First-principles data

Ca3AgGa3Sn2 [P-62m] was studied in MS-B86bl, where its DOS within ~0.2 eV of EF equals 0.251 states/eV per atom. Within r2SCAN meta-GGA, face-centered cubic Pd is found to have a DOS within ~0.2 eV of EF of 2.162 states/eV per atom and a mean Fermi velocity ⟨vF⟩ of 2.928 10⁵ m/s. The (1 0 0) surface of PrCu2Sn2 [P4/nmm] (d_slab = 6.6 Å) was studied in PBEsol+SOC, where its DOS within ~0.2 eV of EF equals 1.790 states/eV per atom, its largest on-site spin moment equals 2.100 Bohr magnetons and its largest orbital moment magnitude on any atom equals 1.592 Bohr magnetons. Within HSEsol, Ti4Mo [I4/m] is found to have a DOS within ~0.2 eV of EF of 1.126 states/eV per atom. Within DFT-LDA, the (11-20) surface of YCuSi [P63/mmc] (d_slab = 10.2 Å) is found to have a DOS within ~0.2 eV of EF of 0.477 states/eV per atom. The (1 1 0) surface of Ti2TaMn3 [P4/mmm] (d_slab = 8.4 Å) was studied in r2SCAN meta-GGA (remark: doubtful), where its DOS within ~0.2 eV of EF equals 1.201 states/eV per atom. B2 ScZn was studied in DFT (PBEsol), where its DOS within ~0.2 eV of EF equals 0.970 states/eV per atom and its mean Fermi velocity ⟨vF⟩ equals 3.388 10⁵ m/s. ZrTi2Nb6 [C2/m] was studied in HSE06 hybrid DFT, where its DOS within ~0.2 eV of EF equals 1.188 states/eV per atom.